Sr$_2$As$_3$O$_9$I [P-3] by DFT-HSE06 → theoretical energy gap 3.77 eV
ZnTi6N4 [Cmcm] by DFT-r2SCAN → theoretical energy gap 0.00 eV
SnCr$_2$O$_5$ [P2$_1$/c] by r²SCAN+U+rVV10 → theoretical energy gap 1.92 eV
W$_3$Ni$_2$Cl$_{14}$ [P-1] by r²SCAN+U+rVV10 → theoretical energy gap 1.57 eV
CaPtTe [F-43m] by r²SCAN+rVV10 → theoretical energy gap 0.00 eV
AuGeNbO$_5$ [P-1] by DFT-r2SCAN → theoretical energy gap 1.05 eV
V$_2$SiO$_6$ [Pnma] by r²SCAN+U → theoretical energy gap 1.31 eV
LaMgTiN3 [Imm2] by DFT-r2SCAN → theoretical energy gap 0.61 eV
W$_{10}$O$_3$N$_{15}$ [P3m1] by DFT-HSE06 → theoretical energy gap 0.85 eV
ScCu$_3$O$_6$ [P6$_3$mc] by DFT-r2SCAN → theoretical energy gap 0.94 eV
rock-salt MnO by r²SCAN+U → theoretical energy gap 2.09 eV; vs experiment: band gap = 3.6 eV (298 K)
Ba4As2Te [Cc] by r²SCAN+rVV10 → theoretical energy gap 1.43 eV
Cd$_{19}$Hg$_{20}$Au$_8$Pd$_{14}$S$_{14}$ [P-4m2] by DFT-HSE06 → theoretical energy gap 0.00 eV
TiNb4Se8 [P63/mmc] by r²SCAN+rVV10 → theoretical energy gap 0.00 eV
Nb$_2$Zn$_2$Se$_5$ [P-3m1], spin polarisation off by r²SCAN+rVV10 → theoretical energy gap 0.00 eV
Y2ZnRuO6 [P212121] by DFT-r2SCAN → theoretical energy gap 0.22 eV
ScBeON [Pca2$_1$] by DFT-HSE06 → theoretical energy gap 1.88 eV
IrTaO4 [Cmmm] by DFT-r2SCAN → theoretical energy gap 0.00 eV
V2Pd7Te2 [Amm2] by DFT-PBEsol → theoretical energy gap 0.00 eV
In$_3$SbS$_4$ [P-1] by r²SCAN+rVV10 → theoretical energy gap 0.77 eV
LiCl [I-43d] by DFT-HSE06 → theoretical energy gap 7.21 eV; vs experiment: LiCl (NaCl structure, Fm-3m): band gap = 9.5 eV (approximate value)
NaTiHg [P21/c] by DFT-r2SCAN → theoretical energy gap 0.00 eV
Mn$_2$ScSi$_2$ [I4/mmm] by DFT-HSE06 → theoretical energy gap 0.00 eV
MoNbCo$_2$S$_6$ [C2/m] by r²SCAN+rVV10 → theoretical energy gap 0.00 eV
MoPNSe$_3$ [Amm2] by r²SCAN+rVV10 → theoretical energy gap 1.29 eV
WNi$_2$O$_6$ [P-3] by r²SCAN+U → theoretical energy gap 1.78 eV
Al$_4$P$_6$S$_{18}$ [C2] by r²SCAN+rVV10 → theoretical energy gap 2.55 eV
CuAu-ordered AlInAs$_2$ by DFT-HSE06 → theoretical energy gap 1.53 eV
RbTlFeCrVO$_9$P [C2/m] by DFT-r2SCAN → theoretical energy gap 1.03 eV
SrB$_2$O$_3$F$_2$ [P321] by DFT-HSE06 → theoretical energy gap 9.05 eV
MgCa$_2$I$_6$ [P-31m] by DFT-r2SCAN → theoretical energy gap 3.01 eV
Co$_3$Fe$_2$ [R-3m] by DFT-r2SCAN → theoretical energy gap 0.00 eV